With PBE0-D3(BJ)//ωB97X-D3(BJ), we obtain for the I⁻ + CF2Br⁺ ion-pair channel of gas-phase CF2BrI under electron impact (remark: not checked against measurements) a thermodynamic threshold energy at 0 K of 7.43 eV.
With DFT-LDA, we obtain for wurtzite GaN with Dy on 25% of the cation sites (stress-free, one quasi-random Ga36Dy12N48 cell, uniform polarization reversal through the layered hexagonal structure) (remark: not checked against measurements) a ferroelectric switching barrier of 304.1 meV per formula unit, an energy difference between the reversed and initial states at fixed dopant positions of 8.9 meV per formula unit and a Psp (half the switching charge along c) of 116.3 μC cm⁻².